formula	symmetry	case	theory	remark	titanium–phosphorus separation (3 closest P atoms neighbouring Ti or its initial position) [Å]	spring constant for stretching between titanium and each of the 3 closest phosphorus atoms adjacent to it or to its initial position [eV/Å²]	titanium–boron separation (3 closest B atoms neighbouring Ti or its initial position) [Å]	spring constant for stretching between titanium and each of the 3 closest boron atoms adjacent to it or to its initial position [eV/Å²]	titanium–phosphorus separation for the 4th closest P in the combined coordination environment of Ti and its unrelaxed site [Å]	stretching constant k(Ti–P) for the 4th nearest P among atoms neighboring Ti or its starting site [eV/Å²]
zinc-blende BP	F-43m	Ti on B's site, charge +1, Ti relaxed off the site	DFT-PBEsol	from a small supercell, whose images affect the defect strongly	2.23	15.3	2.53	1.8	2.68	2.3